First-principles data

| Compound | System | Theory | Remark | Ionization energy [eV] |
|---|---|---|---|---|
| W2S3Se | sheet, +4% uniaxial strain along a shortest lattice vector, other dimensions held | DFT (r2SCAN) | doubtful | 5.45 |
| Al₂SeS | sheet, both in-plane lattice constants changed by +0.75% | DFT-PBEsol | doubtful | 6.05 |
| BiInSe₂Te | sheet, both in-plane lattice constants changed by -1% | DFT-PBE | doubtful | 5.38 |
| MoS₂ | sheet, uniaxially strained by +3% along a shortest lattice vector, transverse dimensions unchanged | DFT-PBEsol | - | 5.93 |
| Sb₂Se₃ | sheet | DFT-PBE | - | 5.22 |
| SnSeS | sheet | DFT-PBE | doubtful | 6.40 |
| GeSb₂SeTe₃ | sheet | r2SCAN+rVV10 | doubtful | 6.04 |
| Li4OI2 | sheet, +0.75% biaxial strain in its plane | MS2 | - | 6.09 |